{"compound": "hexane adsorbed on α-cristobalite SiO2(101) with 4.9 single silanols per nm²", "system": "coverage 0.61 per nm², intact", "method": "r2SCAN+rVV10", "minimum non-bonding separation of adsorbate C from surface H [angstrom]": 2.62}